Calculations on TiTa$_{2}$NbO$_{8}$ (Imm2, orthorhombic) with r2SCAN (remark: doubtful) yield a largest spin moment on one atom of 0.540 μB.